When Ga5AlP4Sb2 (Cm) is calculated with PET-MAD-S 1.6 (machine-learned potential), the bulk modulus is 66 GPa.
When the (10-10) surface of Ba7Sr4Ca (P-3m1) (5.8 Å film) is calculated with r2SCAN meta-GGA, the surface energy is 0.4 J/m2.
We ran DFT (PBEsol) on the (0 0 1) perovskite SmRhO3 surface (8.0 Å film) and found that its work function is 4.4 eV.
When a vanadium-for-Se substitution in Li4SeO5 (C2/c) (1 in 4) is calculated with DFT (PBEsol), the substitution energy is -4.2 eV.